Task: estimate the r2SCAN result for a Zn atom (bonded to 4 O; 3.97 Å from the defect) at interstitial H (charge -1; as a hydroxyl; nearest metals Zn at 2.5 Å, Ga at 2.6 Å, Ga at 2.6 Å, Zn at 2.7 Å and In at 3.0 Å) in non-crystalline InGaZnO₄ (remark: not checked against measurements; a learned potential made the glass; it may ionize in a larger cell; metals trap two of the electrons, and in HSE06 such forms are almost never as stable as charge +1; includes a lasting rearrangement of the glass; without the cell's charged background, about 0.2 eV higher per unit of positive charge; with the core hole its sign may differ).
Answer: initial-state contribution to the Zn 1s binding energy shift from the average over Zn atoms in the defect-free film 0.04 eV and ΔE_B(Zn 1s, initial state) with respect to the same site in the defect-free cell 0.08 eV